Computed values

* CdRh2La2 in #127: DFT-r2SCAN shear modulus 20.8 GPa, Young's modulus 57.4 GPa, Poisson's ratio 0.38, calculated density 8.49 g/cm³, modulus of hydrostatic compression 80.2 GPa, A^U 0.27